According to GGA-PBEsol, rhombohedral Be3 Cd1 S7 Zn3 [R3m] has a formation enthalpy of -0.83 eV per atom.